{"compound": "SnGe3Si8", "space_group": "No. 156", "method": "GFN1-xTB (tight binding)", "polycrystalline shear modulus in the Voigt-Reuss-Hill approximation [GPa]": 34.63, "E_Hill [GPa]": 90.07, "elastic stiffness coefficient c11 [GPa]": 122.2, "elastic stiffness coefficient c12 [GPa]": 50.40, "elastic stiffness coefficient c13 [GPa]": 47.16, "elastic stiffness coefficient c33 [GPa]": 144.9}